Calculated properties

Task: estimate the HSE06 result for O interstitial in amorphous Ga-Zn-O (Ga:Zn = 1:2) (at a site where it rests at charge 0 as a peroxide ion, with O bonded to Zn at 1.97 Å, Ga at 2.21 Å, Zn at 2.24 Å, and O bonded to Zn at 1.93 Å, Zn at 2.00 Å) (remark: a learned potential made the glass; not checked against measurements, and a related check on crystals missed; the RPA puts such levels lower in energy; one site in one model; includes a lasting rearrangement of the glass).
Answer: charge-state transition level (0/2−) under the CBM 1.54 eV

Q: What does HSE06 give for substitutional Cl on the O site in amorphous In-Ga-O (In:Ga = 2:1) (site: O, original bond lengths: O–Ga 1.87 and 1.89 Å, O–In 2.41 and 2.47 Å) (remark: a learned potential made the glass; not checked against measurements; one site in one model; one of its charges may have a lower form; includes a lasting rearrangement of the glass)?
A: The charge-state transition level (+/−) under the CBM is -0.88 eV.

Task: estimate the HSE06 result for Fe at an interstitial site (Fe_i) in ordered Sc0.125Al0.875N in #8 (ordered phase of the alloy) (remark: a lower state may be missing; less sure for a partly filled d or f shell; the host's gap may be too narrow; this method missed its lab check).
Answer: charge-state transition level (0/−) under the CBM 0.25 eV

Task: estimate the r2SCAN result for an O vacancy in amorphous Sn-Zn oxide (Sn:Zn = 1:2) (mean over sites) (remark: a learned potential made the glass; not checked against measurements; the RPA puts such levels lower in energy; some of its traps are shallow in r2SCAN, and may ionise in a larger cell).
Answer: charge-state transition level (2+/0) under the CBM -0.18 eV, depth of the ε(+2/0) transition level below the CBM, after any downhill hop at each charge -0.28 eV and ε(+2/0) referenced downward from E_CBM, both charge states constrained to one site -0.04 eV